DFT results

harmonic transition-state theory on rev-vdW-DF2 run on the reaction NH3* + Cl* → NH2* + HCl* on Mo(110) precovered with 5.3 Cl per nm², 1.12 nm² cell (remark: this method missed its lab check on clean surfaces' barriers; the layer rearranges into a higher form than its reference, and a lower one may exist; a lower minimum lies just before the saddle) finished: log10 of the forward reaction rate per site in s⁻¹ at unit coverages and 200 °C = -2.5, log10 of the forward reaction rate per site in s⁻¹ at unit coverages and 300 °C = 0.1, log10 of the forward reaction rate per site in s⁻¹ at unit coverages and 400 °C = 2.0
harmonic transition-state theory on optB88-vdW//rev-vdW-DF2 run on step with initial state cyclo[C(CHC)CHCHCHCH]* and final state CHCHCHC(CH)CHC* on Ru (0001) (remark: the same calculation in rev-vdW-DF2 missed its lab check on barriers) finished: log10 of the rate constant of the forward reaction in s⁻¹ at 200 °C = 2.5, log10 of the rate constant of the forward reaction in s⁻¹ at 300 °C = 4.2, log10 of the rate constant of the forward reaction in s⁻¹ at 400 °C = 5.5, 300 °C reverse rate constant, log10(k/s⁻¹) = 7.6